DFT results

Formula	Space group	Functional	Result
bismuth scandium oxide BiScO4	P2/c	Boltzmann equation in r2SCAN	r2SCAN coherence fraction κC/(κP + κC) at 300 K 2.51 %; r2SCAN Boltzmann-transport lattice thermal conductivity anisotropy (highest/lowest direction) at 300 K 1.23; lowest directional κL at 300 K (r2SCAN, phonon BTE) 10.10 W/m-K; mode-averaged phonon linewidth normalized by frequency at 300 K with the r2SCAN meta-GGA 1.3 %; directionally averaged lattice thermal conductivity κL at 300 K from the r2SCAN phonon BTE 11.35 W/m-K
K2NiF4-type Ba2ZrO4	-	Boltzmann equation in r2SCAN	r2SCAN coherence fraction κC/(κP + κC) at 300 K 8.30 %; r2SCAN Boltzmann-transport lattice thermal conductivity anisotropy (highest/lowest direction) at 300 K 1.34; lowest directional κL at 300 K (r2SCAN, phonon BTE) 2.95 W/m-K; mode-averaged phonon linewidth normalized by frequency at 300 K with the r2SCAN meta-GGA 4.5 %; directionally averaged lattice thermal conductivity κL at 300 K from the r2SCAN phonon BTE 3.61 W/m-K
MnTaO4	P-1	Boltzmann equation in r2SCAN	r2SCAN coherence fraction κC/(κP + κC) at 300 K 4.47 %; mode-averaged phonon linewidth normalized by frequency at 300 K with the r2SCAN meta-GGA 1.6 %
SrMg(CO3)2	R-3	Boltzmann equation in r2SCAN	r2SCAN coherence fraction κC/(κP + κC) at 300 K 17.46 %; r2SCAN Boltzmann-transport lattice thermal conductivity anisotropy (highest/lowest direction) at 300 K 1.33; lowest directional κL at 300 K (r2SCAN, phonon BTE) 1.94 W/m-K; mode-averaged phonon linewidth normalized by frequency at 300 K with the r2SCAN meta-GGA 5.6 %; directionally averaged lattice thermal conductivity κL at 300 K from the r2SCAN phonon BTE 2.37 W/m-K